Formula  System  Functional  Remark  Result
low-density amorphous InGaZnO4 (5.53 g/cm³)  O atom (bonded to 1 In and 3 Zn; 3.88 Å from the defect) at an O vacancy holding two H (charge +2; as one H on metal and a hydroxyl; the missing O was bonded to 1 Ga and 2 Zn; nearest metals Ga at 2.1 Å, Zn at 2.2 Å, Zn at 2.5 Å, Zn at 3.3 Å and Ga at 3.9 Å)  LAK on r²SCAN geometries  such values missed their lab check; a learned potential made the glass  C_Q(¹⁷O) 1.81 MHz
amorphous 3:1:2 indium-gallium-zinc oxide  O atom (bonded to 1 In and 2 Zn; to 1 In and 3 Zn without the defect; 1.72 Å from the defect) at interstitial H (charge -1; as a hydroxyl; nearest metals Zn at 2.4 Å, Zn at 2.4 Å, Zn at 2.5 Å, In at 2.8 Å and In at 2.9 Å)  DFT (r2SCAN)  such values missed their lab check; a learned potential made the glass; metals trap two of the electrons, and in HSE06 such forms are almost never as stable as charge +1  C_Q(¹⁷O) 3.48 MHz; EFG asymmetry parameter η 0.66